* Ir3Cr (Pm-3m), substitutional germanium impurity at the chromium site (Ge_Cr), substitution level 1/8: r²SCAN+rVV10 (remark: doubtful: it includes the strain energy of another functional's geometry) substitutional energy 1.08 eV
* Mg2Cd4S5Se (Cm), Mn substituting for Cd (site 2 of 4), 1 in 12: MACE-MPA-0 (machine-learned potential) substitutional energy 0.16 eV
* AgBC4N4 (P-43m), substitutional gallium impurity at the boron site (Ga_B), substitution level 1/4: r2SCAN substitutional energy 1.09 eV
* Al4Mg8Ba (I4/mmm), substitutional gold impurity at the magnesium site (Au_Mg) (10-fold site), substitution level 1/32: PBEsol (remark: doubtful) substitutional energy -1.20 eV
* inverse spinel In2MgO4 (Imma), substitutional lead impurity at the indium site (Pb_In) (6-fold site), substitution level 1/8: PET-OMat-S+D3(BJ) (machine-learned potential) substitutional energy 2.47 eV
* pyrite-type MgO2, substitutional nickel impurity at the magnesium site (Ni_Mg), substitution level 1/16: r2SCAN substitutional energy 3.48 eV
* CaCs2F4 (I4/mmm), substitutional rubidium impurity at the cesium site (Rb_Cs), substitution level 1/10: r2SCAN substitutional energy 0.11 eV
* Al6Ge5 (R-3c), substitutional palladium impurity at the germanium site (Pd_Ge) (4-fold site), substitution level 1/20: PET-OMAD-S (machine-learned potential) substitutional energy -0.25 eV